Calculated properties

At the HSE06 level, Cr on Ge's site in rutile GeO2 in P42/mnm (charge -1, spin 3/2, about D2h symmetry, nucleus: Cr with 6 O at 1.94 to 1.97 Å, part of the defect and with the most spin) (remark: transition-metal guests' couplings missed their lab check; the orbital term is left out, and may be large) shows a ⁵³Cr isotropic hyperfine parameter a of 30.2 MHz and a ⁵³Cr dipolar hyperfine coupling A_dip (A∥ = A_iso + 2A_dip) of 0.98 MHz.
At the HSE06 level, a Cr_{Zr} center in monoclinic ZrO2 in P2_1/c (charge +1, spin 1/2, about C1 symmetry, nucleus: Cr with 6 O at 1.62 to 2.28 Å, part of the defect and with the most spin) (remark: transition-metal guests' couplings missed their lab check; the orbital term is left out, and may be large) shows a ⁵³Cr isotropic hyperfine parameter a of 26.9 MHz and a ⁵³Cr dipolar hyperfine coupling A_dip (A∥ = A_iso + 2A_dip) of 27.5 MHz.